Computed values

Q: What does PBE0 give for a defect pair of a nitrogen dopant on an oxygen site and a hafnium dopant on an aluminum site in alpha-Al2O3 (R-3c)?
A: The binding energy (positive if they attract) (Hf_Al(+1) + N_O(+1) → Hf_Al–N_O(+2)) is -0.09 eV, the binding energy (positive if they attract) (Hf_Al(+1) + N_O(0) → Hf_Al–N_O(+1)) is 0.11 eV, the binding energy (positive if they attract) (Hf_Al(+1) + N_O(-1) → Hf_Al–N_O(0)) is 0.91 eV, the binding energy (positive if they attract) (Hf_Al(0) + N_O(-1) → Hf_Al–N_O(-1)) is 0.21 eV and the binding energy (positive if they attract) (Hf_Al(-1) + N_O(-1) → Hf_Al–N_O(-2)) is -0.13 eV.

Q: What does r²SCAN give for a defect pair of a carbon dopant on an oxygen site and an aluminum dopant on a gallium site in beta-Ga2O3 (remark: Al_Ga–C_O(+2) has rearranged away from the named sites; the host may rearrange around Al_Ga–C_O(+2); the host may rearrange around C_O(+2))?
A: The binding energy (positive if they attract) (Al_Ga(0) + C_O(+2) → Al_Ga–C_O(+2)) is -0.16 eV.

Task: estimate the HSE result for a defect pair of a germanium dopant on a lanthanum site and a germanium dopant on a lanthanum site in hexagonal La2O3 (remark: some electrons of Ge_La–Ge_La(-4) may be the host's own; Ge_La–Ge_La(-4) may not be converged; the host may rearrange around Ge_La–Ge_La(-4)).
Answer: binding energy (positive if they attract) (Ge_La(-3) + Ge_La(-1) → Ge_La–Ge_La(-4)) -0.05 eV

Task: estimate the HSE result for a defect pair of a native oxygen interstitial and a zirconium dopant on a silicon site in α-quartz SiO2 (P3221).
Answer: binding energy (positive if they attract) (Zr_Si(0) + O_i(+1) + h⁺ → Zr_Si–O_i(+2)) 1.78 eV, binding energy (positive if they attract) (Zr_Si(0) + O_i(+1) → Zr_Si–O_i(+1)) 0.87 eV, binding energy (positive if they attract) (Zr_Si(0) + O_i(0) → Zr_Si–O_i(0)) 0.39 eV, binding energy (positive if they attract) (Zr_Si(0) + O_i(-1) → Zr_Si–O_i(-1)) 0.83 eV and binding energy (positive if they attract) (Zr_Si(0) + O_i(-2) → Zr_Si–O_i(-2)) 1.13 eV

Q: What does HSE give for a defect pair of a tin substitutional and a gold substitutional in diamond cubic Si (Fd-3m)?
A: The binding energy (positive if they attract) (Au_Si(+1) + Sn_Si(0) → Au_Si–Sn_Si(+1)) is 0.41 eV, the binding energy (positive if they attract) (Au_Si(0) + Sn_Si(0) → Au_Si–Sn_Si(0)) is 0.25 eV and the binding energy (positive if they attract) (Au_Si(-1) + Sn_Si(0) → Au_Si–Sn_Si(-1)) is 0.19 eV.

Task: estimate the r²SCAN result for a defect pair of a titanium dopant on a molybdenum site and a selenium dopant on a sulfur site in 2H-MoS2 (P63/mmc).
Answer: binding energy (positive if they attract) (Se_S(0) + Ti_Mo(0) → Se_S–Ti_Mo(0)) -0.04 eV, binding energy (positive if they attract) (Se_S(0) + Ti_Mo(-1) → Se_S–Ti_Mo(-1)) -0.03 eV and binding energy (positive if they attract) (Se_S(0) + Ti_Mo(-2) → Se_S–Ti_Mo(-2)) -0.02 eV

Q: What does HSE give for a defect pair of a nitrogen dopant on an oxygen site and an aluminum dopant on a zirconium site in monoclinic ZrO2 (P21/c) (remark: Al_Zr–N_O(+4) has rearranged away from the named sites)?
A: The binding energy (positive if they attract) (Al_Zr(0) + N_O(+4) → Al_Zr–N_O(+4)) is 3.09 eV.

Q: What does HSE give for C on O's site next to Y on Hf's site in monoclinic HfO2 (P21/c)?
A: The binding energy (positive if they attract) (Fermi level at mid-gap) is 1.08 eV, the binding energy (positive if they attract) (Fermi level at the conduction band's bottom) is -0.92 eV and the binding energy (positive if they attract) (between neutral defects) is 3.20 eV.